formula & symmetry & system & expt. & theory & remark & CBM depth below vacuum [eV] \\
\hline
P & - & Ge substituting for P in a sheet, 1 in 32 & - & MS2 & - & 5.3 \\
LiGaS$_{2}$ & Pna2$_{1}$, No. 33 & (1 1 0) surface plane, film 10.1 angstroms in thickness & - & DFT (r2SCAN) & - & 3.2 \\
TlCl & Fm$\bar{3}$m, No. 225 & (0 0 1) surface plane, film 6.5 angstroms in thickness & - & DFT-PBEsol & - & 2.4 \\
Cd$_{2}$SSe & R3m, No. 160 & (11$\bar{2}$0) surface plane, film 4.2 angstroms in thickness & - & DFT-PBEsol & - & 3.8 \\
Al4P3As & R3m & (11-20) surface, 5.9 Å film & - & PBE+D3(BJ) & - & 5.1 \\
Hf$_{4}$PtS$_{8}$Se$_{2}$ & Cm, No. 8 & two-dimensional (2D) nanosheet, 1L & - & r2SCAN+D3(BJ)-ATM & - & 5.0 \\
zinc-blende GaP & F$\bar{4}$3m, No. 216 & (1 1 0) surface plane, film 5.8 angstroms in thickness & electron affinity 3.45 eV (single crystal, (110) face, cleaved surface, approximate preliminary value, photoemission) & MS2 & - & 5.0 \\
MnBi$_{2}$Te$_{4}$ & R$\bar{3}$m, No. 166 & two-dimensional (2D) nanosheet, 2L & - & SCAN & - & 4.1 \\
Ga$_{2}$SeS & R3m, No. 160 & two-dimensional (2D) nanosheet, 1L & - & PBE+D3(BJ) & doubtful & 4.0 \\
BaSrF$_{4}$ & R$\bar{3}$m, No. 166 & (11$\bar{2}$0) surface plane, film 8.6 angstroms in thickness & - & HSE06@PBE & - & 0.8 \\
Pd2Pt2TeSe3S4 & - & sheet & - & HSE06@PBE & doubtful & 3.8 \\
4H-SnS$_{2}$ & - & two-dimensional (2D) nanosheet, 1L & SnS2 (P-3m1): electron affinity 4.16 eV (single crystal, 300 K, slight surface contamination, possible band bending, XPS and IPES) & HSE06@PBE & - & 4.9 \\